Computed values

Ru/o-ZrO₂/Ru stack in short circuit ((111)-oriented Pca2_1 film, (0001)-oriented metal), 6 cation planes thick, hcp Ru strained to fit the film, abrupt single-domain model, polarization counted from cubic fluorite, polarized from bottom to top, with one O vacancy just above cation plane 4 from the bottom (by its place in the cubic fluorite), on a site that is threefold in the bulk, one per 46 Å², neutral cell by spin-polarized r2SCAN+rVV10 on geometries relaxed without spin (remark: not checked against measurements; an energy is sensitive to spin) → energy of vacancy formation (uncorrected, O₂ reservoir at 0 K) 6.18 eV
3C-silicon carbide [F-43m, cubic], boron substitutional on silicon, spin magnetic moments of 1 and 0 μB in charge states 0 and -1, respectively by r2SCAN meta-GGA → total mass-weighted distortion ΔQ (0/-1) 1.65 amu^½ Å, largest single-atom relaxation between charge states 0 and -1 0.33 Å
B-N bond hydrolysis of B(NH₂)₂-NHB(NH₂)₂ (BN cluster model) in water with H₃PO₄ assistance, extra explicit waters: 3, etchant: 1 M, mechanism: associative by r2SCAN-D4/SMD//B3LYP-D4 (remark: this method missed its lab check) → G(reactant complex) − G(separated reactants) at 25 °C -10.4 kJ/mol, ΔG‡(TS1) vs. separated reactants (B–O formation + H transfer, 25 °C) 16.7 kJ/mol, Gibbs energy change from the separated reactants to the first intermediate (adduct) at 25 °C -29.2 kJ/mol, G(TS2) − G(separated reactants) for H transfer at 25 °C -31.2 kJ/mol, Gibbs free energy of the second intermediate (adduct) relative to the separated reactants at 25 °C -62.7 kJ/mol, ΔG(separated reactants → H-transfer TS3) at 25 °C -56.9 kJ/mol
H₃PO₄ attack on a Ga(OH)₂(H₂O)-AsH₂ cluster representing GaAs with Ga–As bond rupture in aqueous medium, plus 4 explicit H2O, etchant conc. 1 M, route beginning with attachment of the incoming group to the metal by PBE0-D3(BJ)/SMD//B3LYP-D4 (remark: this method missed its lab check; includes the metal's uptake of water; the metal may hold too few waters) → ΔGPC relative to isolated reactants (T = 25 °C) -7.3 kJ/mol
electron-impact ion-pair formation from gas-phase Mn(SiH₃)(CO)₄ producing Mn(SiH₃)(CO)₃⁻ and CO⁺ by ωB97M-V//ωB97X-D3(BJ) (remark: not checked against measurements; the double hybrid and the other functionals disagree; a ground state's spin is unsure; spin-contaminated) → 0 K thermochemical limit for the reaction 13.77 eV
NiAl(110)-supported Fe_4 cluster (bare support), most stable flat-lying geometry by r2SCAN+rVV10 → min. d(Fe–Fe), intracluster 2.33 Å, closest contact with a surface Ni atom 2.31 Å, cluster net charge from Bader analysis -0.24 e, net spin magnetization of the cluster by Hirshfeld partitioning 12.7 μ_B, cluster–support adhesion energy, E_adh (gas-phase cluster fixed in the adsorbed geometry as reference, positive for binding) 8.54 eV
Ru(CH₂CHCHCH₂)(CO)₃* dissociation into Ru(CH₂CHCHCH₂)(CO)₂* and CO* on O-precovered Ru(0001) (10.1 O/nm²), periodic surface cell of 1.59 square nanometres by harmonic transition-state theory on rev-vdW-DF2 (remark: this method missed its lab check on clean surfaces' barriers; the barrier may be too high, as the path starts above the reactants' lowest state; the saddle has no imaginary mode on a rigid slab; may be too fast, as any rise to the separated fragments isn't counted) → log10 of the reactive sticking probability at 300 °C, assuming no blocking by the layer 0.0
tetragonal P42/nmc ZrO₂ with Sn substituting 6.25% of the cations, film constrained in plane to the (111) net of the polar phase, biaxially strained by +2%, own lowest-energy orientation, alloy modeled by one Zr₃₀Sn₂O₆₄ SQS by DFT-LDA (remark: the same calculation in r2SCAN+rVV10 missed its lab check; the tetragonal cell is distorted, and is tetragonal only on average) → mean static dielectric constant at fixed strain 43.3, strain-clamped static relative permittivity normal to the film, c axis at about 55° to the normal 28.9, lowest principal low-frequency permittivity at constant strain, electronic plus ionic 19.1, intermediate principal value of the clamped static dielectric tensor 37.6, largest principal static dielectric constant at fixed strain 73.0
cubic indium(III) oxide, manganese substitutional on indium, indium site having 6 oxygen neighbours, mean distance 2.19 Å, excess of spin-up over spin-down worth 3 μB at charge +1 and 4 μB at charge 0, charge +1 relaxed to a metastable form by r2SCAN + one-dimensional multiphonon theory with HSE06 coupling (remark: from an extrapolated curve; other routes probably dominate; depends on where the coupling is taken; such values missed their lab check badly, and real capture can be far faster) → direct multiphonon electron capture cross-section at 300 K, charge state +1 1.1e-20 cm²
dehydrated a-SiO₂ (strained, exposed Si sites, 1.4 free OH nm⁻²), C atom (bonded to H and 2 C; C-C 1.37 to 1.44 Å) of intact adsorbed MgCp2, 0.69 nm⁻² coverage by r2SCAN on r2SCAN+rVV10 geometries (remark: one small patch, and a learned potential made the glass; the surface is metastable, as it has a lower form; partly dissociated, with a bond stretched by over 18%; at best metastable, as a reacted form is lower) → Bader charge on C in the ground state -0.03 e, Bader charge on core-ionised C, counting the hole's positive charge -1.25 e, screening electrons gained by the adsorbate with the core hole (Bader count, which overstates charge transfer) 0.14
InAl3P4 [P-43m], Sr on In's site, an ordered alloy by DD-RSH-CAM → nearest-neighbor Sr-P distance (charge state -1) 2.77 Å, Sr off-site displacement, q = -1 0.05 Å
a-InGaZnO (In:Ga:Zn = 3:1:1), In atom (neighbours O at 2.07, 2.12, 2.19, 2.26, 2.29 and 2.35 Å; nearest metal Zn at 3.17 Å), defect-free, melt-quenched sample 7 by r2SCAN meta-GGA (remark: not checked against measurements; a learned potential made the glass) → In 1s XPS binding energy shift (initial-state approximation) referenced to the mean of all In sites in the defect-free film -0.10 eV
cubic ordered Ga₀.₂₅Al₀.₇₅P [P-43m, cubic], chlorine substitutional on phosphorus, ordered compound, μi set to the pure elements by r2SCAN with HSE06 band edges (remark: not checked against measurements) → E_form (EF at midgap) 0.73 eV, thermodynamically stable charge state at EF = E_VBM + Eg/2 2 e
bare molybdenum (110) substrate, band of the antisymmetric C-H stretch of CH3 bonded to N (2 modes per cell) at the reacting site after the step NMe2* → MeN=CH2* + H* (earlier: NMe2 is adsorbed alone), slab model with a cell area of 1.1 nm² by r2SCAN+rVV10 (remark: such values missed their lab check in r2SCAN+rVV10; the product may have lower forms) → ω_harm (lowest mode of the band) 3047 cm-1, harmonic vibrational frequency of the band's highest mode 3073 cm-1
amorphous In-Zn oxide (In:Zn = 1:2), O atom (neighbours Zn at 1.94 Å (which has 4 O), Zn at 2.05 Å (5 O), In at 2.18 Å (5 O), In at 2.24 Å (6 O)), defect-free, quenched sample 5, 1 eV broadening, energy scale calibrated to ZnO's measured peak by r2SCAN with a full core hole (remark: such values missed their lab check; a learned potential made the glass) → E_onset (O K-edge, σ = 0.25 Mb) 531.78 eV, E_centroid (O K-edge XAS, 528–548 eV) 538.24 eV, O K-edge XANES peak energy (peak 1 of 3) 534.0 eV, absorption peak position E_peak at the O K edge (peak 2 of 3) 538.1 eV, position of the 3rd of 3 oxygen K-edge X-ray absorption peaks 543.9 eV
surface reaction CH₃CH₂OH* → CH₃CH₂O* + H* over Ir(111) at a Me-amd coverage of 2.5 per nm², 1.61 nm² cell, Me-amd: N,N'-dimethylacetamidinate by optB88-vdW//rev-vdW-DF2 (remark: the same calculation in rev-vdW-DF2 missed its lab check on clean surfaces' barriers) → activation energy from the adsorbed reactant 0.74 eV, Ea of the reverse step, with the products adsorbed apart as the reference 0.55 eV
Si-O bond breaking by acid hydrolysis (H₃O⁺, aqueous) in the Si(OH)₂F-OSi(OH)₃ cluster model of SiO₂, associative path, 1 extra explicit water, 1 M etchant by LC-ωPBE-D3(BJ)/SMD//B3LYP-D4 (remark: this method missed its lab check; with so few waters the separated reactants lie too high, so the etchant seems too reactive) → G(reactant complex) − G(separated reactants) at 25 °C 31.5 kJ/mol, ΔG‡(TS1) vs. separated reactants (Si–O formation, 25 °C) 65.2 kJ/mol, Gibbs energy change from the separated reactants to the first intermediate (adduct) at 25 °C 63.2 kJ/mol, G(TS2) − G(separated reactants) for H transfer at 25 °C 90.7 kJ/mol, Gibbs free energy of the second intermediate (adduct) relative to the separated reactants at 25 °C 89.6 kJ/mol, ΔG(separated reactants → H-transfer TS3) at 25 °C 90.5 kJ/mol
oxygen vacancy near the HfO₂/Ge(001) interface, 0.4 Å into the amorphous HfO2 from interface 1, the upper (001) face of Ge against HfO2, at a site bonded to 2 Ge + 1 Hf by r2SCAN meta-GGA (remark: one site in one model; a nearby site is lower; a lower state of another sort isn't counted; includes a wider rearrangement of the stack; the carrier is trapped on other atoms nearby; a lower structure may be missing; a broken-symmetry spin state; the same calculation in HSE06 missed its lab check) → effective U for charge state +1 -0.01 eV
Si₀.₅Ge₀.₅(100) decorated with OH on each dimer's Si atom and H on its Ge atom, zigzag along the row, band of the rock of CH3 bonded to Si (mixed with the antisymmetric Si-C stretch of CH3 bonded to Si; the 2nd highest in wavenumber of 3 such; 2 modes per cell) at the reacting site after the step O-H* + SiMe3(NMe2) → O-SiMe3* + HNMe2, slab model with a cell area of 1.2 nm² by r2SCAN+rVV10 (remark: not checked against measurements; one random arrangement of the alloy; the product may have lower forms) → IR band intensity per simulation cell (electric field along the surface normal) 10 km/mol
the reaction NiCl* → Ni* + Cl* on Ni-terminated δ-Ni2Si(100) (axes b < a < c) precovered with 15.3 Si per nm², 1.05 nm² cell by harmonic transition-state theory on rev-vdW-DF2 (remark: this method missed its lab check on clean surfaces' barriers; the barrier may be far too high, as the path may not begin at the reactant's lowest pose) → log10 of the reverse rate coefficient in s⁻¹ per surface site at 300 °C, for unit coverages of the reacting species 5.0
gas-phase reaction Ga(iPr-amd) + H2O → Ga(OH) + HiPr-amd, iPr-amd: N,N'-diisopropylacetamidinato by transition-state theory on ωB97M(2)//PBE0-D3(BJ) (remark: not checked against measurements; the saddle lies below the separated products; the reactants first form a complex; the barrier from the reactants' complex may be much higher) → lg(k′/s⁻¹) at 200 °C and 100 Pa coreactant partial pressure, pseudo-first-order 2.8, lg(k′/s⁻¹) at 300 °C and 100 Pa coreactant partial pressure, pseudo-first-order 2.6, lg(k′/s⁻¹) at 400 °C and 100 Pa coreactant partial pressure, pseudo-first-order 2.5
an extra Pt atom in hydrogenated amorphous silicon carbonitride (SiCN:H) with 39% H, charge +2, mean over cells' lowest sites by r2SCAN meta-GGA (remark: the glass is a bond-switching model) → net Bader charge of Pt -0.20 e, total magnetic moment 0.0 μ_B
gaseous Ti2(thd)2(OiPr)6 in the saturated vapor over solid Ti2(thd)2(OiPr)6, ordered model of a disordered molecular crystal, space group P-1, Z = 1 (primitive cell), hypothetical packing from the Hf analogue by r2SCAN-D4//rev-vdW-DF2 (remark: the same calculation in rev-vdW-DF2 missed its lab check on differences between like compounds; melting and decomposition are ignored; this method overstates metal-organics' vapor pressures, on average over tenfold; a very soft mode may overstate the entropy and pressure) → mole fraction x at the 1 Torr vapor-pressure temperature 0.00019
interstitial N at the coincidence interface of Si-terminated NiSi2(111) with N-terminated TiN(111), 1 solute per 0.88 nm², 7:12 surface unit cell match, twist angle 10.9°, TiN strain -2.8% and -2.8% by GGA-PBEsol (remark: the same calculation in r2SCAN missed its lab check; an idealized interface, with no sites tried inside the TiN; the fracture surfaces are metastable; the conductor would break within itself first) → ΔW_sep per solute atom (Rice-Wang), solute on the NiSi₂ fracture surface, negative for embrittlement -0.39 eV